With Boltzmann equation in r²SCAN, we obtain for Ga2Mg3S6 (R3, #146) a coherence fraction κC/(κP + κC) at room temperature from r2SCAN BTE calculations of 2.41 %, an anisotropy factor κ_lat(max)/κ_lat(min) at room temperature from the BTE with the r2SCAN meta-GGA of 1.01, a κ_lat along the lowest-conductivity axis (T = 300 K, BTE, r²SCAN) of 6.16 W m⁻¹ K⁻¹, a mean ratio of phonon line width to phonon frequency at room temperature (DFT-BTE, r2SCAN) of 1.35 % and a r2SCAN direction-averaged lattice thermal conductivity κL at room temperature of 6.2 W m⁻¹ K⁻¹.

With Boltzmann equation in r²SCAN+rVV10, we obtain for BiLuTe3 (R3m, #160) a coherence fraction κC/(κP + κC) at room temperature from r2SCAN BTE calculations of 2.20 %, an anisotropy factor κ_lat(max)/κ_lat(min) at room temperature from the BTE with the r2SCAN meta-GGA of 3.18, a vdW-corrected r2SCAN phonon thermal conductivity κph in the direction of poorest heat conduction at room temperature of 0.899 W m⁻¹ K⁻¹, an average frequency-normalised phonon broadening at room temperature from r2SCAN including dispersion interactions of 1.5 % and a directionally averaged lattice thermal conductivity κL at room temperature from the r2SCAN phonon BTE of 2.21 W m⁻¹ K⁻¹.

With Boltzmann equation in r²SCAN, we obtain for Al2Zr3O (P4132, #213) a coherence fraction κC/(κP + κC) at room temperature from r2SCAN BTE calculations of 1.68 % and an average frequency-normalised phonon broadening at room temperature at the r2SCAN level of 0.5 %.

With Boltzmann equation in r²SCAN, we obtain for TlCuHfSe3 (Cmcm) a coherence fraction κC/(κP + κC) at room temperature from r2SCAN BTE calculations of 16.14 %, an anisotropy factor κ_lat(max)/κ_lat(min) at room temperature from the BTE with the r2SCAN meta-GGA of 4.26, a κ_lat along the lowest-conductivity axis (T = 300 K, BTE, r²SCAN) of 0.33 W m⁻¹ K⁻¹, a mean ratio of phonon line width to phonon frequency at room temperature (DFT-BTE, r2SCAN) of 4.93 % and a r2SCAN direction-averaged lattice thermal conductivity κL at room temperature of 0.923 W m⁻¹ K⁻¹.

Calculations on Ra2Si (Pnma, #62) with Boltzmann equation in r²SCAN yield a coherence fraction κC/(κP + κC) at room temperature from r2SCAN BTE calculations of 10.67 %, a maximum-to-minimum directional phonon thermal conductivity ratio at room temperature from the r²SCAN functional of 1.11, a lowest directional κL at room temperature (r2SCAN) of 0.76 W m⁻¹ K⁻¹, an average frequency-normalised phonon broadening at room temperature at the r2SCAN level of 2.9 % and a directionally averaged lattice thermal conductivity κL at room temperature from the r2SCAN phonon BTE of 0.81 W m⁻¹ K⁻¹.

With Boltzmann equation in r²SCAN, we obtain for ZrHf2N4 (Cmcm, #63) a coherence fraction κC/(κP + κC) at room temperature from r2SCAN BTE calculations of 3.78 %, an anisotropy factor κ_lat(max)/κ_lat(min) at room temperature from the BTE with the r2SCAN meta-GGA of 2.36, a κ_lat along the lowest-conductivity axis (T = 300 K, BTE, r²SCAN) of 8.42 W m⁻¹ K⁻¹, a mean ratio of phonon line width to phonon frequency at room temperature (DFT-BTE, r2SCAN) of 1.67 % and a r2SCAN direction-averaged lattice thermal conductivity κL at room temperature of 12.7 W m⁻¹ K⁻¹.

With Boltzmann equation in r²SCAN+rVV10, we obtain for Be2CdSe3 (Fdd2, #43) a coherence fraction κC/(κP + κC) at room temperature from r2SCAN BTE calculations of 3.43 %, an anisotropy factor κ_lat(max)/κ_lat(min) at room temperature from the BTE with the r2SCAN meta-GGA of 1.04, a κ_lat along the lowest-conductivity axis (T = 300 K, BTE, r²SCAN) of 6.60 W m⁻¹ K⁻¹, a mean ratio of phonon line width to phonon frequency at room temperature (DFT-BTE, r2SCAN) of 0.85 % and a directionally averaged lattice thermal conductivity κL at room temperature from the r2SCAN phonon BTE of 6.69 W m⁻¹ K⁻¹.

With Boltzmann equation in r²SCAN, we obtain for Mg2SrN2 (P-3m1, #164) a coherence fraction κC/(κP + κC) at room temperature from r2SCAN BTE calculations of 1.79 %, an anisotropy factor κ_lat(max)/κ_lat(min) at room temperature from the BTE with the r2SCAN meta-GGA of 1.51, a κ_lat along the lowest-conductivity axis (T = 300 K, BTE, r²SCAN) of 7.98 W m⁻¹ K⁻¹, a mean ratio of phonon line width to phonon frequency at room temperature (DFT-BTE, r2SCAN) of 1.64 %, a directionally averaged lattice thermal conductivity κL at room temperature from the r2SCAN phonon BTE of 10.71 W m⁻¹ K⁻¹ and a r2SCAN orientationally averaged lattice thermal conductivity κ_lat for 50 nm grains at room temperature of 5.6 W m⁻¹ K⁻¹.

Calculations on Zn2CdCaSe4 (I-42m, #121) with Boltzmann equation in r²SCAN+rVV10 yield a coherence fraction κC/(κP + κC) at room temperature from r2SCAN BTE calculations of 5.69 %, an anisotropy factor κ_lat(max)/κ_lat(min) at room temperature from the BTE with the r2SCAN meta-GGA of 1.49, a κ_lat along the lowest-conductivity axis (T = 300 K, BTE, r²SCAN) of 1.90 W m⁻¹ K⁻¹, a mean ratio of phonon line width to phonon frequency at room temperature (DFT-BTE, r2SCAN) of 2.01 % and an average lattice thermal conductivity at room temperature (r2SCAN+rVV10) of 2.53 W m⁻¹ K⁻¹.

With Boltzmann equation in r²SCAN, we obtain for BaMn2O4 (P21/m) a coherence fraction κC/(κP + κC) at room temperature from r2SCAN BTE calculations of 9.17 % and a mean ratio of phonon line width to phonon frequency at room temperature (DFT-BTE, r2SCAN) of 3.27 %.

With Boltzmann equation in r²SCAN, we obtain for InSiO3 (P-31m, #162) a coherence fraction κC/(κP + κC) at room temperature from r2SCAN BTE calculations of 1.00 %, an anisotropy factor κ_lat(max)/κ_lat(min) at room temperature from the BTE with the r2SCAN meta-GGA of 1.52, a κ_lat along the lowest-conductivity axis (T = 300 K, BTE, r²SCAN) of 19.07 W m⁻¹ K⁻¹, an average frequency-normalised phonon broadening at room temperature at the r2SCAN level of 0.9 % and a r2SCAN direction-averaged lattice thermal conductivity κL at room temperature of 25.63 W m⁻¹ K⁻¹.

With Boltzmann equation in r²SCAN+rVV10, we obtain for Cd4TeSeS2 (I-42m, #121) a coherence fraction κC/(κP + κC) at room temperature from r2SCAN BTE calculations of 2.12 %, an anisotropy factor κ_lat(max)/κ_lat(min) at room temperature from the BTE with the r2SCAN meta-GGA of 1.12, a κ_lat along the lowest-conductivity axis (T = 300 K, BTE, r²SCAN) of 3.90 W m⁻¹ K⁻¹, a mean ratio of phonon line width to phonon frequency at room temperature (DFT-BTE, r2SCAN) of 2.15 % and an average lattice thermal conductivity at room temperature (r2SCAN+rVV10) of 4.21 W m⁻¹ K⁻¹.

With Boltzmann equation in r²SCAN, we obtain for SnZr3O8 (P-43m, #215) a coherence fraction κC/(κP + κC) at room temperature from r2SCAN BTE calculations of 16.58 %, an anisotropy factor κ_lat(max)/κ_lat(min) at room temperature from the BTE with the r2SCAN meta-GGA of 1.00, a κ_lat along the lowest-conductivity axis (T = 300 K, BTE, r²SCAN) of 4.03 W m⁻¹ K⁻¹, a mean ratio of phonon line width to phonon frequency at room temperature (DFT-BTE, r2SCAN) of 3.53 %, a directionally averaged lattice thermal conductivity κL at room temperature from the r2SCAN phonon BTE of 4.03 W m⁻¹ K⁻¹ and a r2SCAN orientationally averaged lattice thermal conductivity κ_lat for 20 nm grains at room temperature of 2.99 W m⁻¹ K⁻¹.

Calculations on chalcopyrite cadmium tin phosphide (I-42d, #122) with Boltzmann equation in r²SCAN yield a coherence fraction κC/(κP + κC) at room temperature from r2SCAN BTE calculations of 1.00 %, an anisotropy factor κ_lat(max)/κ_lat(min) at room temperature from the BTE with the r2SCAN meta-GGA of 1.03, a κ_lat along the lowest-conductivity axis (T = 300 K, BTE, r²SCAN) of 16.92 W m⁻¹ K⁻¹, a mean ratio of phonon line width to phonon frequency at room temperature (DFT-BTE, r2SCAN) of 0.50 % and a r2SCAN direction-averaged lattice thermal conductivity κL at room temperature of 17.1 W m⁻¹ K⁻¹. As measured, it has a thermal conductivity of 14 W/(m K) (chalcopyrite, 300 K).

Calculations on Bi2Se2S (R-3m, #166) with Boltzmann equation in r²SCAN+D4 yield a coherence fraction κC/(κP + κC) at room temperature from r2SCAN BTE calculations of 6.91 %, a directionally averaged lattice thermal conductivity κL at room temperature from the r2SCAN phonon BTE of 2.26 W m⁻¹ K⁻¹, a mean ratio of phonon line width to phonon frequency at room temperature (DFT-BTE, r2SCAN) of 3.46 %, a κ_lat along the lowest-conductivity axis (T = 300 K, BTE, r²SCAN) of 0.88 W m⁻¹ K⁻¹ and an anisotropy factor κ_lat(max)/κ_lat(min) at room temperature from the BTE with the r2SCAN meta-GGA of 3.36.

Calculations on CdBi2O2Se2 (P42/nmc, #137) with Boltzmann equation in r²SCAN+rVV10 yield a coherence fraction κC/(κP + κC) at room temperature from r2SCAN BTE calculations of 10.99 %, an anisotropy factor κ_lat(max)/κ_lat(min) at room temperature from the BTE with the r2SCAN meta-GGA of 3.36, a κ_lat along the lowest-conductivity axis (T = 300 K, BTE, r²SCAN) of 0.70 W m⁻¹ K⁻¹, a mean ratio of phonon line width to phonon frequency at room temperature (DFT-BTE, r2SCAN) of 4.39 % and a directionally averaged lattice thermal conductivity κL at room temperature from the r2SCAN phonon BTE of 1.80 W m⁻¹ K⁻¹.

With Boltzmann equation in r²SCAN, we obtain for AlZnON (Pmc21, #26) a coherence fraction κC/(κP + κC) at room temperature from r2SCAN BTE calculations of 0.65 %, an anisotropy factor κ_lat(max)/κ_lat(min) at room temperature from the BTE with the r2SCAN meta-GGA of 1.30, a κ_lat along the lowest-conductivity axis (T = 300 K, BTE, r²SCAN) of 22.30 W m⁻¹ K⁻¹, a mean ratio of phonon line width to phonon frequency at room temperature (DFT-BTE, r2SCAN) of 1.04 % and a r2SCAN direction-averaged lattice thermal conductivity κL at room temperature of 25.8 W m⁻¹ K⁻¹.

Calculations on Zn2PI (I-42d, #122) with Boltzmann equation in r²SCAN yield a coherence fraction κC/(κP + κC) at room temperature from r2SCAN BTE calculations of 17.77 %, an anisotropy factor κ_lat(max)/κ_lat(min) at room temperature from the BTE with the r2SCAN meta-GGA of 1.08, a κ_lat along the lowest-conductivity axis (T = 300 K, BTE, r²SCAN) of 1.03 W m⁻¹ K⁻¹, a mean ratio of phonon line width to phonon frequency at room temperature (DFT-BTE, r2SCAN) of 4.28 % and a r2SCAN direction-averaged lattice thermal conductivity κL at room temperature of 1.1 W m⁻¹ K⁻¹.

Calculations on SnBe2SiSb4 (I-4, #82) with Boltzmann equation in r²SCAN yield a coherence fraction κC/(κP + κC) at room temperature from r2SCAN BTE calculations of 0.13 %, an anisotropy factor κ_lat(max)/κ_lat(min) at room temperature from the BTE with the r2SCAN meta-GGA of 1.18, a κ_lat along the lowest-conductivity axis (T = 300 K, BTE, r²SCAN) of 22.92 W m⁻¹ K⁻¹, a mean ratio of phonon line width to phonon frequency at room temperature (DFT-BTE, r2SCAN) of 0.38 % and a directionally averaged lattice thermal conductivity κL at room temperature from the r2SCAN phonon BTE of 25.65 W m⁻¹ K⁻¹.

With Boltzmann equation in r²SCAN+rVV10, we obtain for InYBa2Se5 (Cmc21, #36) a coherence fraction κC/(κP + κC) at room temperature from r2SCAN BTE calculations of 8.24 %, an anisotropy factor κ_lat(max)/κ_lat(min) at room temperature from the BTE with the r2SCAN meta-GGA of 2.96, a κ_lat along the lowest-conductivity axis (T = 300 K, BTE, r²SCAN) of 0.99 W m⁻¹ K⁻¹, a mean ratio of phonon line width to phonon frequency at room temperature (DFT-BTE, r2SCAN) of 1.46 %, a directionally averaged lattice thermal conductivity κL at room temperature from the r2SCAN phonon BTE of 1.74 W m⁻¹ K⁻¹ and an average lattice thermal conductivity at room temperature for a grain size of 20 nm (r2SCAN+rVV10) of 0.916 W m⁻¹ K⁻¹.

With Boltzmann equation in r²SCAN+rVV10, we obtain for Al4SbAs3 (P-43m, #215) a coherence fraction κC/(κP + κC) at room temperature from r2SCAN BTE calculations of 0.00 %, an anisotropy factor κ_lat(max)/κ_lat(min) at room temperature from the BTE with the r2SCAN meta-GGA of 1.00, a κ_lat along the lowest-conductivity axis (T = 300 K, BTE, r²SCAN) of 52.79 W m⁻¹ K⁻¹, a mean ratio of phonon line width to phonon frequency at room temperature (DFT-BTE, r2SCAN) of 0.20 % and an average lattice thermal conductivity at room temperature (r2SCAN+rVV10) of 52.8 W m⁻¹ K⁻¹.

Calculations on Y2ZrO5 (Pnma) with Boltzmann equation in r²SCAN yield a coherence fraction κC/(κP + κC) at room temperature from r2SCAN BTE calculations of 10.01 %, an anisotropy factor κ_lat(max)/κ_lat(min) at room temperature from the BTE with the r2SCAN meta-GGA of 1.31, a κ_lat along the lowest-conductivity axis (T = 300 K, BTE, r²SCAN) of 5.85 W m⁻¹ K⁻¹, a mean ratio of phonon line width to phonon frequency at room temperature (DFT-BTE, r2SCAN) of 1.91 % and a r2SCAN direction-averaged lattice thermal conductivity κL at room temperature of 6.76 W m⁻¹ K⁻¹.

With Boltzmann equation in r²SCAN, we obtain for wulfenite (lead molybdate) (I41/a, #88) a coherence fraction κC/(κP + κC) at room temperature from r2SCAN BTE calculations of 24.49 %, an anisotropy factor κ_lat(max)/κ_lat(min) at room temperature from the BTE with the r2SCAN meta-GGA of 1.13, a κ_lat along the lowest-conductivity axis (T = 300 K, BTE, r²SCAN) of 1.24 W m⁻¹ K⁻¹, a mean ratio of phonon line width to phonon frequency at room temperature (DFT-BTE, r2SCAN) of 4.65 %, a directionally averaged lattice thermal conductivity κL at room temperature from the r2SCAN phonon BTE of 1.35 W m⁻¹ K⁻¹ and a r2SCAN orientationally averaged lattice thermal conductivity κ_lat for 20 nm grains at room temperature of 1.04 W m⁻¹ K⁻¹. In experiments on it, the thermal conductivity is 1.5 W/(m K) (scheelite, single crystal, 298 K).

With Boltzmann equation in r²SCAN+rVV10, we obtain for zincblende indium phosphide (F-43m, #216) a coherence fraction κC/(κP + κC) at room temperature from r2SCAN BTE calculations of 0.40 %, an anisotropy factor κ_lat(max)/κ_lat(min) at room temperature from the BTE with the r2SCAN meta-GGA of 1.00, a κ_lat along the lowest-conductivity axis (T = 300 K, BTE, r²SCAN) of 70.79 W m⁻¹ K⁻¹, a mean ratio of phonon line width to phonon frequency at room temperature (DFT-BTE, r2SCAN) of 0.28 % and a directionally averaged lattice thermal conductivity κL at room temperature from the r2SCAN phonon BTE of 70.79 W m⁻¹ K⁻¹. As measured, it has a thermal conductivity of 68 W/(m K) (zincblende, 298 K).